First-principles data

ordered GaP0.125As0.875 (R3, no. 146), tellurium dopant on an arsenic site (site 1 of 3), 1 out of 14 by GGA-PBEsol → lattice parameter along the a axis 9.793 angstrom, cell length c 12.04 angstrom, average distance from the impurity site to the 4 nearest atoms 2.719 angstrom, relative change in volume per atom 2.088 %